DFT results

1. NiRh2Se4 in C2/m: r2SCAN shear modulus 39 GPa, Young's modulus 100 GPa
2. AgCd2AlTe4 in I-42m: GW (G₀W₀@HSE06) calculated band gap 2.18 eV
3. ZnBe2Te3 in Cc: r2SCAN density 5.27 g/cm³, energy above competing phases 10 meV/atom, cohesive energy 3.14 eV/atom
4. palmierite-type strontium phosphate: r2SCAN net moment 0.00 μB per atom
5. CuAl2-type iron digermanide, (112) slab: r2SCAN work function 4.33 eV
6. Th3GeSi in Cmmm, (021) surface: r2SCAN surface energy 1.36 J/m²
7. YCoSn in Pnma, (201) slab: r2SCAN work function 3.83 eV
8. InSb3Se6 in P21/m, (10-1) slab: r2SCAN+rVV10 surface energy 0.30 J/m²
9. Ta3Fe7NiPt in P3m1: r2SCAN energy of formation -0.14 eV per atom
10. Co8Zn in I4/mmm: r2SCAN volume 11.1 Å³ per atom
11. manganese gallium nitride (Mn3GaN) in Pm-3m: r2SCAN shear modulus 68 GPa, Young's modulus 168 GPa
12. Pb4TiO6 in Cc: r2SCAN+rVV10 shear modulus 16 GPa, Young's modulus 43 GPa
13. Li4InF7 in F-43m: r2SCAN shear modulus 16 GPa, Young's modulus 45 GPa
14. sodium hexathiohypodiphosphate (Na4P2S6) in C2/m: r2SCAN density 2.11 g/cm³, energy above competing phases -51 meV/atom, cohesive energy 3.41 eV/atom
15. ordered Hg0.75Zn0.25S in P-43m, gap: HSE06, wavelength: 589, thickness: 500: r2SCAN+rVV10 with independent particles and HSE06's gap, at long wavelengths long-wave refractive index by independent particles 2.75, long-wave birefringence by independent particles 0.000
16. FeBe3 in Pm-3m: OFR2 energy of formation -0.20 eV per atom